DFT results

Formula	Space group	System	Method	Theoretical E_g [eV]
Hg2Zn6S6TeSe	Pm, monoclinic	-	HSE06	0.38
Ni8B3C	P422, tetragonal	-	PBEsol	0.00
Ca2HgBr6	C2/m, monoclinic	two-dimensional (2D) nanosheet, N = 4 layers	HSE06+D3(BJ)	3.14
RhCu	I41/amd	(001) surface, 11.1 Å film	HSE12	0.00
Mn3Fe2Co2	R-3m	(11-20) surface, 3.6 Å film	HISS	0.00
CsTiTeSe	Cc	-	r2SCAN+SOC	0.88
MnFeCoPd	P4mm, tetragonal	-	GAM	0.00
Li2CaMgBr6	R3, rhombohedral	-	PBEsol+D3(BJ)	4.27
Ca3Pd2In3Ge(10-10)	P-62m, hexagonal	19.7 Å slab	HSE06	0.00
MgSb2	Cmce, orthorhombic	-	sX-LDA	0.00
Cu4ZnHgGe2Se6Te2	Amm2, orthorhombic	-	MN15	1.83
LaPdCuSn2	P21/m	(010) surface, 13.4 Å film	MGGAC	0.00